formula	space group	theory	remark	result
Ga$_4$Al$_4$NAs$_7$	R3m	DFT (r2SCAN)	-	crystallographic density D$_x$ 4.501 g/cm^3; average nearest-neighbor distance 2.350 Å; unit-cell parameter a 3.931 Å; c-axis length 76.53 Å; ⟨d$_{NN}$⟩ (Ga site, 4-fold coordination) 2.411 Å
Cs2BaH4	I4/mmm	DFT (r2SCAN)	-	crystallographic density D$_x$ 3.219 g/cm^3; average nearest-neighbor distance 2.713 Å; unit-cell parameter a 5.120 Å; c-axis length 16.03 Å; ⟨d$_{NN}$⟩ (Ba site, 6-fold coordination) 2.593 Å
Zr$_3$S$_5$Se	Cm	r²SCAN+D3(BJ)	-	crystallographic density D$_x$ 4.069 g/cm^3; average nearest-neighbor distance 2.566 Å; unit-cell parameter a 13.45 Å; b lattice parameter 3.691 Å; c-axis length 8.713 Å; ∠(a, c) of the conventional cell 104.5 °
Ag$_2$W$_3$Mo$_3$O$_{16}$	C2	DFT (r2SCAN)	-	crystallographic density D$_x$ 7.772 g/cm^3; average nearest-neighbor distance 1.895 Å; unit-cell parameter a 9.546 Å; b lattice parameter 11.59 Å; c-axis length 6.931 Å; ∠(a, c) of the conventional cell 133.1 °
CrO	P4$_2$/mmc	DFT-PBEsol	not the ground state	crystallographic density D$_x$ 5.038 g/cm^3; average nearest-neighbor distance 1.956 Å; unit-cell parameter a 2.960 Å; c-axis length 5.117 Å; ⟨d$_{NN}$⟩ (Cr site, 4-fold coordination) 1.956 Å
SrNiAuGa	R3m	DFT (r2SCAN)	-	crystallographic density D$_x$ 7.941 g/cm^3; average nearest-neighbor distance 2.660 Å; unit-cell parameter a 4.321 Å; c-axis length 16.02 Å; ⟨d$_{NN}$⟩ (Au site, 6-fold coordination) 2.620 Å
AuGe$_2$SiP$_4$	Fmm2	DFT (r2SCAN)	-	crystallographic density D$_x$ 5.057 g/cm^3; average nearest-neighbor distance 2.317 Å
chalcopyrite CuBSe$_2$	-	DFT (r2SCAN)	-	crystallographic density D$_x$ 5.707 g/cm^3; average nearest-neighbor distance 2.162 Å; unit-cell parameter a 5.287 Å; c-axis length 9.673 Å; ⟨d$_{NN}$⟩ (B site, 4-fold coordination) 2.090 Å
TiRu	Pnma	DFT (r2SCAN)	-	crystallographic density D$_x$ 8.323 g/cm^3; average nearest-neighbor distance 2.425 Å; unit-cell parameter a 5.392 Å; b lattice parameter 4.334 Å; c-axis length 5.086 Å; ⟨d$_{NN}$⟩ (Ru site, 11-fold coordination) 2.741 Å
CoAlRuCu	I4/mmm	DFT (r2SCAN)	-	crystallographic density D$_x$ 8.309 g/cm^3; average nearest-neighbor distance 2.558 Å; unit-cell parameter a 3.618 Å; c-axis length 15.30 Å; average distance from Ru to its 12 nearest neighbors 2.608 Å; average distance from Al to its 12 nearest neighbors 2.608 Å
Si$_4$SeS$_5$O$_2$	P1	DFT (r2SCAN)	-	crystallographic density D$_x$ 2.514 g/cm^3; average nearest-neighbor distance 1.893 Å; unit-cell parameter a 5.740 Å; b lattice parameter 5.793 Å; c-axis length 9.167 Å; average distance from S to its 2 nearest neighbors 2.132 Å
Sc$_2$AlF$_9$	P$\bar{3}$m1	DFT (r2SCAN)	-	crystallographic density D$_x$ 2.719 g/cm^3; average nearest-neighbor distance 1.888 Å; unit-cell parameter a 5.485 Å; c-axis length 6.750 Å; average distance from Al to its 6 nearest neighbors 1.808 Å; average distance from Sc to its 6 nearest neighbors 2.011 Å